Computed values

HSE06 hybrid DFT run on MgCaSr2O4 (space group #65) (remark: doubtful: it includes the strain energy of another functional's geometry) finished: mixing enthalpy with respect to Cmmm Ca3MgO4 and Cmmm Sr3MgO4 = 58.54 meV atom⁻¹